DFT results

4H-silicon carbide, nearest-neighbor Si(C)–Ti(Si) pair, 4H polytype, charge +3, spin 1/2, on the quasi-cubic site of C and the quasi-cubic site of Si, about Cs symmetry, nucleus: Si with 4 C at 1.81 to 1.93 Å, 1 Ti at 2.29 Å and 3 Si at 2.41 to 2.45 Å, part of the defect, 2.29 Å from the atom with the most spin; r2SCAN on HSE06 geometries (remark: the ground state is unsure; the isotropic part lacks core polarization); Fermi-contact hyperfine coupling a for silicon-29 3.66 MHz; anisotropic ²⁹Si hyperfine constant b (A∥ = a + 2b) -0.89 MHz
β-Si3N4 (space group P63/m), Hf on Si's site next to O on N's site, charge 0, spin 1/2, on the N site with 3 Si at a mean 1.73 Å, about Cs symmetry, nucleus: Si with 1 O at 1.70 Å and 3 N at 1.70 to 1.71 Å, 3.29 Å from the atom with the most spin; DD-PBE0 on HSE06 geometries (remark: this charge is never the stable one; the isotropic part lacks core polarization); Fermi-contact hyperfine coupling a for silicon-29 -10.6 MHz; anisotropic ²⁹Si hyperfine constant b (A∥ = a + 2b) -0.92 MHz
diamond cubic Si (space group Fd-3m), Se on Si's site next to Sn on Si's site, charge +1, spin 1/2, about C3v symmetry, nucleus: Si with 4 Si at 2.35 to 2.36 Å, 3.7 Å from the atom with the most spin, mean of 6 alike; PBEsol on HSE06 geometries (remark: probably depends on the cell's size; the isotropic part lacks core polarization); Fermi-contact hyperfine coupling a for silicon-29 -11.3 MHz; anisotropic ²⁹Si hyperfine constant b (A∥ = a + 2b) -0.64 MHz
α-quartz silica, point defect Ir(Si), charge -2, spin 1/2, about C1 symmetry, nucleus: Si with 4 O at 1.58 to 1.64 Å, 3.04 Å from the atom with the most spin; HSE06 (remark: the isotropic part lacks core polarization); Fermi-contact hyperfine coupling a for silicon-29 3.75 MHz; anisotropic ²⁹Si hyperfine constant b (A∥ = a + 2b) -0.86 MHz